Formula	System	Method	Remark	Mo Bader charge (ground state) [e]	Bader charge of Mo with the core hole (hole charge included) [e]	Bader electron gain ΔN of the adsorbate in response to core ionization (overestimates the transferred charge)
half-monolayer (2×1) phase of O in triply coordinated sites on Mo(110)	Mo atom (in ClMoO2; bonded to 2 O and Cl, and to O and Mo of the surface) of the adsorbed product of the step MoO2Cl2 → MoO2Cl* + Cl*, adsorbed at an areal density of 0.89/nm²	r²SCAN on r²SCAN+rVV10 geometries	the product may have lower forms	1.98	1.54	1.21